low-density a-InGaZnO4 model with ρ = 5.24 g·cm⁻³, Zn atom (neighbours O at 1.91, 1.98, 2.01 and 2.09 Å; nearest metal Zn at 3.11 Å; 2.3 Å from the defect) at an O vacancy (charge +2; the missing O was bonded to 2 In and 1 Zn; nearest metals In at 2.0 Å, In at 2.1 Å, Zn at 2.3 Å, Ga at 3.1 Å and Zn at 3.2 Å); DFT (r2SCAN) (remark: such values missed their lab check; a learned potential made the glass; includes a lasting rearrangement of the glass); ⁶⁷Zn quadrupole coupling C_Q (eQV_zz/h): 19.6 MHz; quadrupole asymmetry parameter η: 0.59